Q: What does HSE06 (relaxed in HSE06) give for oxygen vacancy (V_O) in amorphous InGaZnO4 quenched at 270 K/ps (E_F − E_CBM = 0, Δμ = 0 with respect to ½O2) (remark: a learned potential made the glass; not checked against measurements)?
A: The standard deviation over sites of the formation energy (charge +2) is 0.72 eV.